{"formula": "hexagonal close-packed lutetium", "case": "6 GPa", "xc": "RPBE", "remark": "doubtful", "Fermi velocity averaged over the Fermi surface [10⁵ m/s]": 3.061}
{"formula": "MgScS2I", "sg": "#119", "case": "at the lattice parameters of MgScSe2I", "xc": "DFT (PBE)", "remark": "doubtful", "lowest zone-center optical phonon frequency (negative if imaginary) [1/cm]": -149.6}